First-principles data

[rev-vdW-DF2] reaction CH3CH2OH* → CH2CH2OH* + H* on Ru(0001) precovered with 0.6 p-cymene per nm², 1.59 nm² cell, cymene: p-cymene (remark: this method missed its lab check on clean surfaces' barriers; the clean surface's cell may differ in width): energy of the transition state less that on the clean surface, both relative to the gas = 0.18 eV
[rev-vdW-DF2] reaction MoO2(acac)2* → MoO2(CH3C(O)CHC(CH2)O)(acac)* + H* on Mo(321) precovered with 7.8 H per nm², 1.67 nm² cell, acac: acetylacetonate (remark: this method missed its lab check on clean surfaces' barriers; the barrier may be far too high, as the path may not begin at the reactant's lowest pose; the clean surface was searched harder than the layer; further bonds break past the saddle): energy of the transition state less that on the clean surface, both relative to the gas = 1.06 eV
[rev-vdW-DF2] reaction Rh(EtCp)(chd)* → Rh(cyclo[CH2CHCHCHCHCH])(EtCp)* + H* on Rh(211) precovered with 7.3 CO per nm², 1.78 nm² cell, chd: 1,3-cyclohexadiene (remark: this method missed its lab check on clean surfaces' barriers; the barrier may be far too high, as the path may not begin at the reactant's lowest pose; the barrier may be too low, as DFT didn't follow the whole path; it binds differently on the clean surface): energy of the transition state less that on the clean surface, both relative to the gas = 2.12 eV
[optB88-vdW//rev-vdW-DF2] elementary step HCOOH* → HCO* + OH* on Ir(111) at an Cl precoverage of 7.8 nm⁻², cell cross-section 1.03 nm^2 (remark: the same calculation in rev-vdW-DF2 missed its lab check on clean surfaces' barriers; the layer rearranges into a higher form than its reference, and a lower one may exist; the search may have missed a lower arrangement of the layer; it binds differently on the clean surface): energy of the transition state less that on the clean surface, both relative to the gas = 1.09 eV